Computed values

compound; space group; functional; net spin moment [μ_B/atom]
Cs4MgBi2; I4/mcm; DFT-r2SCAN; 0.09